Relaxed structures from a DFT study of an O vacancy near the interface of GeO2 on Ge(001) (model 2)

They can include metastable forms and reference structures, such as a clean host or a free molecule. Learned potentials proposed many of the starting structures, and made any amorphous part.

A reaction's end (Ge124H5O63, charge +1), relaxed in HSE06:
192
Lattice="11.3532 0 0 0 11.3532 0 -0.3471 0.6245 28.2975" pbc="T T T"
O 11.13 2.526 0.09
Ge 4.59 4.334 0.108
O 6.223 8.176 0.128
Ge 7.66 1.687 0.203
O 0.683 8.389 0.196
O 4.006 9.809 0.343
O 9.871 10.17 0.899
O 9.561 4.521 1.033
Ge 5.227 8.971 1.339
Ge 2.918 5.709 1.413
Ge 11.084 9.025 1.549
Ge 5.876 2.843 1.557
Ge 8.419 5.734 1.644
Ge 8.725 11.347 1.637
Ge 2.263 0.764 1.768
Ge 0.397 2.447 1.756
Ge 1.39 4.419 2.845
Ge 4.135 7.293 2.841
Ge 6.923 10.155 2.816
Ge 9.827 7.325 2.857
Ge 4.212 1.653 2.962
Ge 1.305 10.232 3.011
Ge 9.939 1.511 3.124
Ge 6.988 4.401 3.077
Ge 11.277 5.864 4.238
Ge 5.593 0.184 4.345
Ge 2.734 8.701 4.302
Ge 8.34 8.693 4.27
Ge 8.474 3.003 4.414
Ge 2.822 3.114 4.372
Ge 5.561 5.922 4.357
Ge 11.282 0.137 4.573
Ge 1.31 7.275 5.724
Ge 4.181 10.097 5.749
Ge 1.411 1.641 5.801
Ge 7.007 1.596 5.788
Ge 4.173 4.512 5.818
Ge 9.911 4.454 5.754
Ge 7.021 7.289 5.776
Ge 9.764 10.057 5.8
Ge 2.791 0.185 7.184
Ge 8.407 0.168 7.208
Ge -0.037 3.041 7.197
Ge 5.6 3.05 7.184
Ge 2.727 5.898 7.202
Ge 8.462 5.856 7.161
Ge 5.598 8.703 7.191
Ge 11.231 8.658 7.176
Ge 4.186 1.618 8.605
Ge 9.864 1.599 8.585
Ge 1.348 4.453 8.64
Ge 7.032 4.456 8.594
Ge 9.857 7.244 8.629
Ge 4.178 7.288 8.61
Ge 1.327 10.116 8.561
Ge 7.003 10.124 8.636
Ge 5.599 0.224 10.024
Ge 2.77 3.023 10.045
Ge 8.447 3.029 9.992
Ge 5.598 5.855 10.025
Ge 2.757 8.719 9.988
Ge 8.417 8.664 10.018
Ge -0.075 11.528 10.007
Ge -0.071 5.849 10.058
Ge 7.004 1.666 11.432
Ge 9.844 4.419 11.445
Ge 1.388 7.283 11.425
Ge 4.182 10.136 11.399
Ge 9.861 10.071 11.405
Ge 1.337 1.595 11.45
Ge 4.199 4.436 11.479
Ge 6.99 7.276 11.472
Ge 8.394 11.51 12.731
Ge -0.055 8.653 12.829
Ge 2.794 11.526 12.833
Ge -0.081 3.025 12.865
Ge 8.418 5.83 12.859
Ge 2.812 5.9 12.877
Ge 5.556 8.728 12.858
Ge 5.622 3.065 12.951
Ge 9.798 1.507 14.142
Ge 1.355 4.493 14.243
Ge 9.893 7.209 14.242
Ge 1.399 10.056 14.211
Ge 7.012 10.159 14.228
Ge 4.192 1.563 14.294
Ge 7.034 4.511 14.425
Ge 4.188 7.338 14.374
Ge 8.415 8.649 15.545
Ge -0.115 11.426 15.482
Ge 8.413 2.885 15.608
Ge 2.745 3.032 15.575
Ge -0.118 5.778 15.752
Ge 5.984 6.375 15.807
Ge 2.642 8.627 15.809
Ge 5.547 11.431 15.752
O 7.218 7.563 16.308
H 3.57 3.858 16.573
Ge 1.133 1.688 16.773
Ge 10.107 3.942 16.957
Ge 10.099 9.831 16.961
Ge 6.947 1.608 17.079
Ge 3.99 10.101 17.204
Ge 0.974 7.392 17.253
O 5.331 6.205 17.463
O 0 2.827 17.553
O -0.198 8.634 17.735
O 5.914 2.721 18.034
O 9.71 10.931 18.296
Ge 2.56 0.503 18.35
O 9.2 4.263 18.437
O 4.912 9.016 18.384
H 6.349 9.997 18.563
O 1.588 6.665 18.754
Ge 5.349 7.336 18.79
Ge 8.253 11.759 18.764
O 7.225 10.178 18.981
O 3.364 1.918 19.09
Ge 4.99 2.367 19.471
O 1.605 10.954 19.517
O 6.818 7.648 19.733
O 4.391 6.433 19.943
Ge 9.784 4.268 20.072
O 5.703 0.907 20.16
H 8.491 0.923 20.174
O 10.692 5.752 20.264
Ge 1.079 5.931 20.264
O 10.747 2.875 20.502
O 1.765 4.318 20.507
Ge 7.272 9.133 20.489
O 5.09 3.644 20.626
O 8.338 4.064 21.003
O 8.886 9.166 21.002
Ge 1.082 11.281 21.142
Ge 4.957 5.292 21.151
Ge 0.882 3.075 21.396
O 10.729 11.09 21.377
O 1.657 1.532 21.524
O 1.505 6.921 21.634
O 6.303 9.988 21.643
Ge 5.686 11.623 21.787
O 6.425 5.822 21.912
O 1.757 9.992 22.071
O 3.929 8.309 22.294
Ge 9.782 9.974 22.306
Ge 7.818 4.916 22.421
O 3.764 5.391 22.406
O 4.128 11.327 22.469
Ge 2.921 6.891 22.649
O 6.474 1.452 22.747
Ge 3.298 9.85 22.827
O 9.155 5.93 22.862
O 0.502 3.608 23.003
O 10.388 8.577 23.125
O 8.791 10.957 23.343
O 7.446 3.886 23.757
Ge 9.336 7.362 23.825
O 7.706 7.997 23.983
Ge 6.707 2.386 24.2
O 0.558 11.029 24.268
O 2.617 7.001 24.361
H 1.304 10.426 24.413
O 3.016 9.772 24.56
Ge 0.915 3.284 24.663
O 2.563 2.722 24.768
Ge 8.456 11.241 25.038
O 5.316 2.816 25.129
O 7.839 1.514 25.183
O 10.213 7.055 25.27
O 5.11 8.141 25.324
O 0.698 4.824 25.407
Ge 3.365 8.232 25.364
Ge 6.814 8.506 25.407
O -0.115 2.12 25.451
O 7.136 10.219 25.569
Ge 0.104 11.769 25.774
Ge 3.806 2.754 25.982
O 9.835 11.158 26.103
Ge 10.774 5.698 26.185
O 9.387 4.701 26.55
O 7.522 7.568 26.687
O 2.536 8.175 26.874
O 3.83 1.31 26.968
O 3.525 4.141 27.004
O 1.279 11.365 26.999
H 6.646 1.825 27.227
O 0.162 6.402 27.582
O 5.362 6.106 27.667
Ge 2.688 11.791 27.994
Ge 9.19 3.877 28.088
Ge 1.328 7.622 28.059
Ge 6.627 7.231 28.154
